With r2SCAN+rVV10, we obtain for the band of the bend of OH bonded to Mg and Si (mixed with the Si-O stretch of OH bonded to Mg and Si; the lower in wavenumber of 2 such; one mode per cell) at the reacting site after the step Mg-O-H* + HfCl4 → Mg-O-HfCl3* + HCl (earlier: MgCp2 binds at O-H and loses Cp as CpH, then H2O replaces the grafted group's Cp with OH, releasing CpH) on hydroxylated α-cristobalite SiO₂(101) (single silanols, 4.9 OH/nm²) (1.6 nm² cell) (remark: not checked against measurements; the product may have lower forms) a per-cell infrared absorption intensity for light polarized normal to the surface of 11 km/mol.
With r2SCAN+rVV10, we obtain for the band of the symmetric Si-C stretch of CH3 bonded to Si (one mode per cell) at the reacting site after the step SiMe3Cl → SiMe3* + Cl* on clean Si(100)-p(2×2) with buckled dimers (1.2 nm² cell) (remark: not checked against measurements; the product may have lower forms) a per-cell infrared absorption intensity for light polarized normal to the surface of 3.8 km/mol.
With DFT (PBEsol), we obtain for the band of the Si-O stretch of O bonded to Hf and Si (mixed with the Hf-O stretch of O bonded to Hf and Si; one mode per cell) at the reacting site after the step O-H* + HfCl4 → O-HfCl3* + HCl on β-Si3N4(0001) with 6.0 OH and 6.0 NH per nm² (1.5 nm² cell) (remark: not checked against measurements; the product may have lower forms; rough, from few k-points) an infrared intensity per cell, sum of the two in-plane polarizations of 170 km/mol.